DFT results

Mg₃GaO in Pm-3m / HISS / softest optical mode frequency at q = 0 (negative if unstable) 170.4 cm-1
Ba₂Zn₂SiPb in P-6m2 / DFT (PBEsol) / softest optical mode frequency at q = 0 (negative if unstable) 28.06 cm-1
C15 Laves phase TaV₂, ε_[110] = -2%, uniaxial / DFT (r2SCAN) / softest optical mode frequency at q = 0 (negative if unstable) 149.2 cm-1
TiAu₅ in Cmmm / CHGNet 0.3.0 (machine-learned potential) / softest optical mode frequency at q = 0 (negative if unstable) 21.83 cm-1
Sn3S5Se in P31m, -0.75% biaxial strain in the (0001) plane / rVV10 / softest optical mode frequency at q = 0 (negative if unstable) 60.49 cm-1
wurtzite CdSe in P6₃mc, 2 GPa / DFT (PBEsol) / softest optical mode frequency at q = 0 (negative if unstable) 24.66 cm-1
Cd₄Zn₃S₆Se in R3m, -1% (0001) biaxial strain / SevenNet-l3i5 (machine-learned potential) / softest optical mode frequency at q = 0 (negative if unstable) 22.25 cm-1
cubic BaFeO3 in Pm-3m, +2.4% biaxial strain in the (111) plane, other dimensions held / DFT (PBEsol) / softest optical mode frequency at q = 0 (negative if unstable) 71.32 cm-1
V3W5 in Im-3m, -0.75% biaxial strain in the (110) plane / DFT (r2SCAN) / softest optical mode frequency at q = 0 (negative if unstable) 151.6 cm-1
InAl₃AsSb₃ in P3m1 / hybrid DFT (HSE06) / softest optical mode frequency at q = 0 (negative if unstable) 35.34 cm-1
La₂MnFeO₆ in R-3 / DFT (r2SCAN) / softest optical mode frequency at q = 0 (negative if unstable) 70.33 cm-1
GaScGe₂O₇ in C2 / DFT (r2SCAN) / softest optical mode frequency at q = 0 (negative if unstable) 48.35 cm-1 / relative permittivity ε_r (electronic contribution, averaged over directions) 3.624 / long-wavelength index of refraction (isotropic average) 1.904
Ca₂SnO₄ in Pbam, +3% (001) biaxial strain, out-of-plane dimension fixed / hybrid DFT (HSE06) / softest optical mode frequency at q = 0 (negative if unstable) 95.12 cm-1
open-framework Si (Si24), ε_[010] = -0.8%, uniaxial / GFN1-xTB (tight binding) / softest optical mode frequency at q = 0 (negative if unstable) 46.44 cm-1
TaAs₂ in P6₂22, 10 GPa / SevenNet-0 (machine-learned potential) / softest optical mode frequency at q = 0 (negative if unstable) -68.11 cm-1
SrCaNBr in R-3m / DFT (PBEsol) / softest optical mode frequency at q = 0 (negative if unstable) 51.45 cm-1 / relative permittivity ε_r (electronic contribution, averaged over directions) 5.147 / long-wavelength index of refraction (isotropic average) 2.269 / n_e − n_o -0.045
PbGe₃Si in Imm2, ε_[010] = -1.5%, uniaxial / DFT (r2SCAN) / softest optical mode frequency at q = 0 (negative if unstable) 32.25 cm-1
PdAgZnIn in F-43m / PET-OMAD-S (machine-learned potential) / softest optical mode frequency at q = 0 (negative if unstable) 101.3 cm-1
MgIn₂GeN₄ in I-42m, -1.5% (100) biaxial strain / DFT (PBEsol) / softest optical mode frequency at q = 0 (negative if unstable) 138.9 cm-1
CsTaN₂ in Fd-3m, same cell size and shape as CsVN₂ / PET-OMat-S (machine-learned potential) / softest optical mode frequency at q = 0 (negative if unstable) -319.7 cm-1
TaNi₅ in F-43m, ε_[111] = -1.2%, uniaxial / DFT (PBEsol) / softest optical mode frequency at q = 0 (negative if unstable) 97.90 cm-1
1T-TaSe₂, ε_[1-100] = +2%, uniaxial / rVV10 / softest optical mode frequency at q = 0 (negative if unstable) 135.3 cm-1
CdGeAsSb in Cc / DFT (r2SCAN) / softest optical mode frequency at q = 0 (negative if unstable) 40.58 cm-1
ottemannite Sn2S3 in Pnma, -1.5% biaxial strain in the (001) plane / rVV10 / softest optical mode frequency at q = 0 (negative if unstable) 32.45 cm-1
Ga₄NP₂Sb in R3m, same cell size and shape as Ga₄NP₂As / SevenNet-l3i5 (machine-learned potential) / softest optical mode frequency at q = 0 (negative if unstable) 11.15 cm-1
LuMoN₃ in Cmcm / PET-OMAD-S (machine-learned potential) / softest optical mode frequency at q = 0 (negative if unstable) 59.96 cm-1 / mean κ_lat (T = 300 K) 4.494 W m-1 K-1 / κ_l,avg (300 K, no isotope scattering) 4.518 W m-1 K-1
Pt₂IBr₃ in P1, -3% (001) biaxial strain, out-of-plane dimension fixed / DFT (r2SCAN) / softest optical mode frequency at q = 0 (negative if unstable) 35.56 cm-1 / relative permittivity ε_r (electronic contribution, averaged over directions) 7.101 / long-wavelength index of refraction (isotropic average) 2.665
CsAcTeSe in R3m, ε_[11-20] = +0.5%, uniaxial / DFT (PBEsol) / softest optical mode frequency at q = 0 (negative if unstable) 46.65 cm-1 / relative permittivity ε_r (electronic contribution, averaged over directions) 5.536 / long-wavelength index of refraction (isotropic average) 2.353
Zn₄SSe₃ in I-42m, ε_[001] = +2%, uniaxial / DFT (r2SCAN) / softest optical mode frequency at q = 0 (negative if unstable) 75.69 cm-1 / relative permittivity ε_r (electronic contribution, averaged over directions) 6.168 / long-wavelength index of refraction (isotropic average) 2.484
CaMnCr₄Se₈ in F-43m / PET-OMat-S (machine-learned potential) / softest optical mode frequency at q = 0 (negative if unstable) 74.41 cm-1
Sr₂YFeO₆ in Fm-3m / DFT (PBEsol) (remark: not the ground state) / softest optical mode frequency at q = 0 (negative if unstable) -132.4 cm-1
MgCd₃S₄ in P-43m, -2.4% (001) biaxial strain / hybrid DFT (HSE06) / softest optical mode frequency at q = 0 (negative if unstable) 56.17 cm-1